1. Al3Ni4Pt2Ge3 (I4/mmm, no. 139): r2SCAN+rVV10 formation enthalpy -0.38 eV per atom
2. AgGaSi5 (P4/mmm), on the lattice of AgGaAl5: r2SCAN mean nearest-neighbor separation 2.783 angstrom, average first-shell bond length around the Si site 2.790 angstrom
3. Al2BAs3 (I-4m2, no. 119): r2SCAN elastic stiffness constant C33 167.6 GPa, elastic stiffness constant C44 66.59 GPa, ν_VRH 0.239, Vickers hardness H_V from an empirical formula 8.492 GPa, longitudinal wave velocity of the polycrystalline aggregate 6.349 km s⁻¹, isotropic aggregate V_S 3.719 km s⁻¹
4. TiGeO4 (I-4m2, no. 119), -2.4% biaxial strain in the (110) plane: r2SCAN V/N 10.7 A^3/atom